DFT results

(100)-oriented Fe2NiAs surface (space group I-4, no. 82), 9.1 Å thick film | HSE06 | mean density of states in a window of roughly ±0.2 eV centred on EF 0.211 states/eV per atom | electron spin polarization in an energy window around EF 26.46 % | largest on-site spin moment 3.243 μ_B
AgCu2Al (space group Pmmn), (100) surface, 12.9 Å film | PBEsol | calculated Eg 0.0 eV
vanadium dioxide (space group Cmcm, no. 63) | HSEsol | net magnetization 0.3 μB per atom
Cu3AsS4 (space group P-43m, no. 215) | HSEsol | mean density of states in a window of roughly ±0.4 eV centred on EF 0.126 states/eV per atom
(001)-oriented Nb2B3 surface (space group Cmcm, no. 63), 9.3 Å thick film | r2SCAN | WF 4.1 eV
(101)-oriented LaCu2P2 surface (space group I4/mmm, no. 139), 11.0 Å thick film | r2SCAN | ⟨dNN⟩ 2.447 angstrom | separation of the film's two opposite outermost atomic planes 9.976 angstrom | shortest nearest-neighbor distance 2.233 angstrom
YCuSi (space group P4/nmm), Pb substituting for Si, 1 in 8 | r2SCAN+rVV10+SOC | mean density of states in a window of roughly ±0.4 eV centred on EF 0.336 states/eV per atom
Hf6PtIn2 (space group P-62m, no. 189), neutral interstitial B atom (B_i), cell size N_atoms = 27 | r2SCAN+D3(BJ)-ATM+SOC | mean density of states in a window of roughly ±0.4 eV centred on EF 0.745 states/eV per atom
Ta2CrFe3 (space group R-3m, no. 166) | AM05 | mean density of states in a window of roughly ±0.4 eV centred on EF 1.335 states/eV per atom | electron spin polarization in an energy window around EF -5.26 % | largest on-site spin moment 0.240 μ_B
skutterudite iridium triarsenide, Pb substitutional on As (Pb_As), substitution level 1/24 | optB88-vdW (remark: doubtful: it includes the strain energy of another functional's geometry) | ΔE_sub 1.7 eV
W3Ru (space group Pm-3n, no. 223), Zr substitutional on W (Zr_W), substitution level 1/24 | r2SCAN | lattice constant a 4.995 angstrom | mean distance between the dopant and its 14 nearest neighbours 2.932 angstrom | relative change in volume per atom 0.911 %
FeCo6Ge (space group P-6m2, no. 187), Ga substitutional on Co (Ga_Co) (site 1 of 2), substitution level 1/18 | SOGGA11 (remark: doubtful: it includes the strain energy of another functional's geometry) | ΔE_sub -0.3 eV